## diamond cubic elemental silicon (Fd-3m, #227), cobalt substitutional, charge -1, spin 1, about Cs symmetry, nucleus: Si with 4 Si at 2.33 to 2.36 Å, 3.89 Å from the atom with the most spin, mean of 4 alike
DD-PBE0 on HSE06 geometries results
remark: the isotropic part lacks core polarization
isotropic ²⁹Si hyperfine coupling a: -8.25 MHz
axial ²⁹Si hyperfine coupling b (A∥ = a + 2b): -1.24 MHz